[PBEsol] monoclinic Au₂Ag₃Pd₃In₂ (Pm, monoclinic), Pm order with 29% unlike pairs: formation energy per atom = -0.08 eV/atom